First-principles data

Crystal, Space group, Case, experimental value, Method, Result
(100)-oriented Mn₄Rh₂Cu₂N surface, No. 139, -, -, DFT-r2SCAN, surface energy 1.68 J m-2
RbF, No. 63, -, RbF (Fm-3m): formation enthalpy -132.8 kcal/mol (298 K), DFT-r2SCAN, formation enthalpy -2.82 eV/atom
Cu₂FeRh₃O₇, No. 160, -, -, DFT-HSE06, formation enthalpy -1.00 eV/atom
K4Fe3GaO8, Cc, -, -, r²SCAN+U, "spin-spiral stabilization energy relative to the most stable collinear configuration 6.0 meV per magnetic atom; spin-spiral turn angle between the closest neighbors that turn, measured from collinear alignment 75 °"
Pb₂PoS, No. 194, start: HSE06, -, G0W0 from HSE06 with spin-orbit coupling, G0W0 class margin 0.45 eV; signed inversion gap at the G0W0 level (negative when bands are inverted) -0.50 eV; lasting inversion energy from one-shot GW -0.45 eV
Cu₂MoO₄(O₂), No. 13, -, -, DFT-r2SCAN, formation enthalpy -1.14 eV/atom
α-Mn₃O₄, -, -, -, r²SCAN+U, shear modulus G 50 GPa; Young's modulus (Y) 134 GPa
(021)-oriented Cu(SO₂)₄(AsF₆)₂ surface, No. 14, -, -, r²SCAN+rVV10, surface energy 0.18 J m-2
CuBeO2, P42/mmc, -, -, "r²SCAN+U, by a search for non-collinear orders", total magnetic moment allowing for noncollinear order 0.00 μB per formula unit
Ni₂CoMoO₆, No. 9, -, -, r²SCAN+U, calculated density 5.55 g cm⁻³; ΔE vs. competing phases 57 meV atom⁻¹
CaSc2O4, Pnma, -, -, r²SCAN+rVV10, shear modulus G 94 GPa; Young's modulus (Y) 236 GPa
YW₄B, No. 14, -, -, DFT-r2SCAN, net spin moment 0.00 Bohr magnetons per atom
Ga₅TiO₄, No. 2, -, -, DFT-r2SCAN, formation enthalpy -1.65 eV/atom
LiCuMgSiS₄, No. 82, -, -, DFT-r2SCAN, calculated density 2.68 g cm⁻³; ΔE vs. competing phases 4 meV atom⁻¹; cohesive energy of the solid 4.05 eV/atom
MgB₁₂H₉, No. 12, -, -, DFT-r2SCAN, volume 9.1 Å³ per atom
Ba3Y8ZnO16, P-4m2, -, -, DFT-r2SCAN, net spin moment 0.00 Bohr magnetons per atom